Simulation summary

r2SCAN+rVV10 run on orthorhombic ordered SiSe0.5S1.5 (space group Cccm, no. 66) finished: volumetric mass density = 2.54 g/cc, ΔE vs. competing phases = 15 meV per atom, energy of cohesion = 4.26 eV/atom
r2SCAN run on orthorhombic AsSY (space group Pnma, no. 62) finished: volumetric mass density = 5.21 g/cc, ΔE vs. competing phases = -57 meV per atom, energy of cohesion = 5.11 eV/atom, density of states at the Fermi level = 0.01 per eV per atom
r2SCAN+rVV10 run on hexagonal BiPd2 (space group P6_3/mmc, no. 194) finished: volumetric mass density = 12.70 g/cc, ΔE vs. competing phases = 61 meV per atom, energy of cohesion = 4.03 eV/atom, density of states at the Fermi level = 0.45 per eV per atom
r2SCAN+U run on triclinic O12V5 (space group P-1, no. 2) finished: modulus of rigidity = 25 GPa, Young's modulus = 63 GPa
r2SCAN run on Ag2InBSe4 (space group I-4) finished: hydrogenic donor binding energy = 12.8 meV, effective donor Bohr radius aD = 49.6 angstrom, total (electronic + ionic) dielectric constant ε0 for screening of a point charge = 11.3
r2SCANh run on hexagonal Cs2O9Ti3Zr (space group P6_3/m, no. 176) finished: net spin moment = 0.00 μ_B/atom
r2SCAN+rVV10 run on monoclinic Cl8GdH32LiN16Zn2 (space group P2/m, no. 10) finished: volume per atom = 9.6 A^3/atom
r2SCAN run on tetragonal lithium gallate (LiGaO2) (space group I4_1/amd, no. 141) finished: self-trapping energy EST of a hole = 0.50 eV, position of the hole polaron level relative to the valence band edge = 1.63 eV
r2SCAN run on tetragonal niobium nitride (NbN) (space group I4_1md, no. 109) finished: E_form = -1.30 eV/atom; vs expt.: NbN (phase not stated): formation enthalpy -59 kcal/mol (298 K)
r2SCAN+rVV10 run on rhombohedral IK3Te (space group R3c, no. 161) finished: volume per atom = 50.2 A^3/atom
r2SCAN run on Nb3InC2 (space group P63/mmc) finished: ⟨γ⟩_Wulff = 2.05 J/m², percentage of total facet area from the dominant form in the equilibrium morphology = 33 %, flatness of the Wulff construction = 1, elongation of the equilibrium crystal habit = 1.05, Wulff crystal sphericity = 0.94, nanoparticle formation energy (size 5 nm) = -0.357 eV/atom
r2SCAN run on tetragonal Al5As12Ga4In3 (space group I-4, no. 82) finished: bulk modulus K = 70 GPa
r2SCAN+U run on tetragonal CoFeMg30O32 (space group P4/mmm, no. 123) (remark: the magnetic order is undecided) finished: maximum local magnetic moment = 3.46 μB, μ0M = 0.02 T, energetic preference for ferromagnetism over the lowest-lying alternative ordering = -1 meV per magnetic atom
the study of adsorption in HSE06+D4 (starting from r2SCAN's structures) run on sillenite-type bismuth silicon oxide(1 1 0) surface, slab: large finished: HSE06-D4 adsorption energy of OH = 1.51 eV
r2SCAN+U run on orthorhombic BFe3O5 (space group Pbam, no. 55) finished: net spin moment = 0.00 μ_B/atom
HSE06 run on orthorhombic Ba4Hf3MgO11 (space group Pmmm, no. 47) finished: calculated direct band gap = 3.42 eV